Compound & Symmetry & Functional & Remark & Result \\
\hline
NbNi7 & Fm-3m & DFT-r2SCAN & - & net magnetic moment μ 0.28 μB/atom \\
MnFeCoNi & I-4m2 & MACE-MPA-0 (machine-learned potential) & without LO-TO splitting & highest phonon wavenumber at q = 0 (without LO–TO splitting) 234 cm^-1 \\
intermetallic CaCoGa$_6$ & No. 123 & DFT-r2SCAN & doubtful & c-axis lattice parameter 8.237 angstrom \\
calcium vanadium oxide Ca$_3$V$_2$O$_7$ & No. 139 & r2SCAN+rVV10 & - & density of states N(E) averaged over approximately E$_F$ ± 0.4 eV 0.293 states/eV per atom \\